First-principles data

Compound  Case  Method  Remark  Initial-state O 1s binding-energy shift (relative to its element's mean in the defect-free film) [eV]  Initial-state O 1s binding-energy shift (relative to the same atom without the defect) [eV]
am-Ga₂O₃  O atom (neighbours Ga at 1.83 Å (which has 5 O), Ga at 1.92 Å (5 O), Ga at 1.96 Å (5 O); 2.17 Å from the defect) at an O vacancy holding one H (charge +1; as H on metal; the missing O was bonded to 3 Ga; nearest metals Ga at 1.6 Å, Ga at 2.8 Å, Ga at 3.0 Å, Ga at 3.1 Å and Ga at 3.3 Å)  DFT (r2SCAN)  not checked against measurements; a learned potential made the glass; without the cell's charged background, about 0.2 eV higher per unit of positive charge; with the core hole its sign may differ  0.61  0.80
a-InGaZnO₄ (cooling rate 3 K/ps)  O atom (bonded to 2 In and 2 Zn; 3.25 Å from the defect) at an O vacancy (charge +2; the missing O was bonded to 1 Ga and 2 Zn; nearest metals Zn at 2.1 Å, Ga at 2.1 Å, Zn at 2.9 Å, In at 2.9 Å and Ga at 3.1 Å)  DFT (r2SCAN)  not checked against measurements; a learned potential made the glass; includes a lasting rearrangement of the glass; without the cell's charged background, about 0.2 eV higher per unit of positive charge; with the core hole its sign may differ  0.33  0.03